Simulation summary

Task: estimate the HISS result for a substitutional lithium impurity at the beryllium site in bromellite (beryllium monoxide) (net magnetization 2 μB (q = +1), 1 μB (q = 0)) (remark: such barriers missed their lab check, and real ones can be far lower).
Answer: classical thermal barrier for hole capture from the 1D configuration-coordinate model, starting charge state 0 0.13 eV

Q: What does RPBE on r2SCAN geometries give for a substitutional platinum impurity at the iridium site in IrAl (Pm-3m, cubic) (remark: not checked against measurements)?
A: The solution energy of Pt relative to bulk Pt and bulk Ir is 0.42 eV.

Q: What does r2SCAN give for S-doped InN (P63mc, 1.39% of N sites substituted, 4.5×10²⁰ cm⁻³) (neutral dopants arranged periodically, cell fixed to the undoped r2SCAN cell) (remark: not checked against measurements)?
A: The SOC correction to EF − EC in a rigid-band model of the pristine host at equal electron density is -0.003 eV.

Q: What does TASK give for an interfacial N dangling bond backed by three Ga, with F added, in SiO2 on the polar faces of GaN (1.0 Å deep in GaN, interface 2, N-face (000-1) GaN/SiO2) (remark: one site in one model; shallow levels aren't counted; a lower structure may be missing; the passivant doesn't stay bonded at the defect; the defect moves or rebonds away from this site)?
A: The stable charge state at the VBM of GaN is 0.00 e and the stable defect charge state at EF = EC of GaN is -2 e.